Computed values

formula & space group & system & method & nearest-neighbor Na-P distance (charge state -1) [angstrom] & sodium displacement from the lattice site in the -1 charge state [angstrom] & nearest-neighbor Na-P distance (charge state -2) [angstrom] & sodium displacement from the lattice site in the -2 charge state [angstrom] \\
\hline
InAl3P4 & P-43m & Na on Al's site, an ordered alloy & DD-RSH-CAM & 2.61 & 0.19 & 2.60 & 0.03 \\